r2SCAN + a Boltzmann-Landauer line model run on polycrystalline CsCl-type RhAl interconnect line with no liner, trench aspect ratio (depth:width) of 2, 295 K, walls fully diffuse, grain size = linewidth (remark: not checked against measurements; some of the line model's inputs missed their lab checks) finished: resistivity from phonon scattering = 4.09 μΩ cm, resistivity added by wall scattering (10 nm wide trench) = 13.9 μΩ cm, resistivity added by wall scattering (20 nm wide trench) = 7.32 μΩ cm